DFT results

We ran r²SCAN on Mg4HgO5 (space group P3m1) and found that its ΔEf is -2.44 eV atom⁻¹.